r²SCAN+SOC predicts that SrCd2Sn2 (P2_1/m, No. 11) has a near-Fermi-level density of states (DOS, window half-width ≈ 0.2 eV) of 0.181 states/eV per atom.